CuNi2(HPO4)2(OH)2 [P21/c]
functional: a study of an altermagnet's splitting in HSE06 (with r2SCAN's k-mesh correction)
remark: from a coarse k-mesh
mean altermagnetic spin-splitting energy calculated with the HSE06 hybrid functional: 0.028 eV

magnesium nickel oxide Mg₃Ni₄O₈ [C2/m, monoclinic]
functional: r2SCAN+U
formation energy per atom: -1.91 eV per atom

V3BrCl5 [Cm]
functional: r2SCAN
FM stabilisation energy against the most favourable competing order: -13 meV per magnetic atom

CsAuO [Cmcm]
functional: HSE06
calculated smallest valence-to-conduction band separation at the same k-point: 2.48 eV
calculated fundamental gap including spin–orbit effects: 2.35 eV

Sr2ZnO2Cl2 [I4/mmm]
functional: r2SCAN
volumetric mass density: 4.52 g cm⁻³
signed distance to the hull of all other phases (positive above): 11 meV/atom
crystal binding energy relative to isolated atoms: 4.47 eV per atom

cesium dysprosium cadmium selenide CsDyCdSe₃ [Cmcm, orthorhombic]
functional: r2SCAN
volumetric mass density: 5.58 g cm⁻³
signed distance to the hull of all other phases (positive above): -7 meV/atom
observed: density 5.755 g/cm³ (orthorhombic, 153 K, X-ray density)

AsBa₂Br [R3̄m, rhombohedral]
functional: r2SCAN+rVV10
cell volume per atom: 38.0 Å3/atom

BaO₆OsScSr [F4̄3m, cubic]
functional: r2SCAN
volumetric mass density: 6.99 g cm⁻³
crystal binding energy relative to isolated atoms: 6.08 eV per atom